DFT results

amorphous SiO₂ with an amorphous Hf₀.₅Zr₀.₅O₂ overlayer, O atom (bonded to 1 Si at 1.64 Å, 1 Hf at 2.21 Å and 1 Zr at 2.21 Å; 4.5 Å from the defect's centre; 0.9 Å into the amorphous Hf0.5Zr0.5O2 from the interface) at an O vacancy (charge 0; 3.1 Å into the amorphous SiO2 from the interface) in a stack by r2SCAN ΔSCF on HSE06 geometries (remark: atoms' shifts narrowly missed their lab check; one small model of the interface) → O 1s core-level shift (CLS) referenced to the same atom in the defect-free cell -0.02 eV
ditungsten carbide (W₂C) in P3̄1m, one N atom captured by the W monovacancy, N with 5 W and 2 C neighbors by r²SCAN (remark: rough, from a coarse k-mesh) → V_rel -0.5 Å3
OH-terminated anatase TiO₂(001) (4.7 terminal OH nm⁻²), Cl atom (bonded to Hf) of intact adsorbed HfCl4, 0.78 nm⁻² coverage by PBEsol ΔSCF on r2SCAN+rVV10 geometries (remark: not checked against measurements; the real surface's full reconstruction is left out) → chemical shift ΔE_b of the chlorine 2p3/2 binding energy relative to chlorine bonded to hafnium in HfCl₄ vapour -2.01 eV
Al(111) (clean surface), ordered monolayer of the alcohol C12H26O (R-OH → RO* + ½ H2, R = dodecyl), packing density 4.15 molecules/nm², 2 per supercell by rev-vdW-DF2 (remark: not checked against measurements; a thicker slab binds a little more weakly) → average reaction energy per adsorbate (uncoated surface and gas as reference, negative = favourable) -2.10 eV, area-normalised energy of reaction between the uncoated substrate and the vapour (negative when exothermic) -8.7 eV/nm²